Simulation summary

formula & space group & system & method & remark & result & observed \\
\hline
VFe5Sn2Ge2 & Cm & - & r2SCAN & doubtful & electronic density of states near the Fermi level (within about 0.2 eV) 0.602 states/eV per atom; spin polarisation near the Fermi level -19.13 %; largest single-site spin moment (m_max) 2.578 μ_B & - \\
ordered Hf0.25Zr0.75S2 & P-43m & - & PBEsol & - & electron band mass 0.36 mₑ & - \\
MoSnCu2Se6 & R3 & fixed Cu2SnMoS6 cell & PBE & - & average nearest-neighbor distance 2.415 angstrom; avg. 1NN shell distance (Se site) 2.400 angstrom & - \\
LiNbO3 & Amm2 & - & r2SCAN & - & calculated direct band gap 3.804 eV & LiNbO3 (R3c): smallest direct gap = 4.3 eV (single crystal, 298 K, direct transition) \\
Au2SrAs2 & P4/nmm & - & BLYP & - & electronic density of states near the Fermi level (within about 0.2 eV) 0.359 states/eV per atom & - \\
trigonal Mg3As2 & - & under biaxial strain of -1% in the (10-10) plane & PBEsol & doubtful: the k-points may have missed a band edge, or a crossing of bands & electron band mass 0.31 mₑ & - \\
Cu3AuSb4 & P2/m & - & PBEsol & - & electronic density of states near the Fermi level (within about 0.2 eV) 0.415 states/eV per atom & - \\
ScAlO3 & P63/mmc & - & LDA & - & electron band mass 1.30 mₑ & - \\
TaHf5C4 & P-3m1 & - & PBE & doubtful: the k-mesh, or the interpolation on it, may be too coarse & electronic density of states near the Fermi level (within about 0.2 eV) 0.362 states/eV per atom & - \\
Ti2CN & C2/m & C2/m-type ordering & PBEsol & - & mean atomic volume 9.6 Å³/atom & - \\
α-NbBiO4 & - & sheared by +3% between the [100] and [010] axes & PET-OMat-S (machine-learned potential) & - & strain energy per atom 1.078 meV/atom; shear stress component 0.781 GPa & - \\
beta-quartz GeO2 & - & - & mBJ & doubtful & hole effective mass (harmonic mean over directions) 6.872 mₑ & - \\